| Formula | Symmetry | System | Method | Remark | Result |
|---|---|---|---|---|---|
| ordered Hf0.5Zr0.5O2 | Cmmm | B_O, at the 4j position with 2 hafnium and 1 zirconium neighbors averaging 2.10 Å away, using elemental reservoirs | r2SCAN with HSE06 band edges | an unsure finite-size correction; not checked against measurements | defect formation energy at mid-gap 4.42 eV; equilibrium charge state for a mid-gap Fermi level 5 e |
| B-Ta2O5 | C2/c | Zn_Ta, Δμ_i = 0 for all elements, relative to the elemental phases | HSE06 hybrid DFT | a hybrid suits this metal reservoir poorly; not checked against measurements | defect formation energy at mid-gap 7.85 eV; equilibrium charge state for a mid-gap Fermi level -3 e; defect formation energy of the +2 charge state for E_F at the valence band edge 6.86 eV; defect formation energy of the +1 charge state for E_F at the valence band edge 8.42 eV; defect formation energy of the -3 charge state for E_F at the valence band edge 14.99 eV |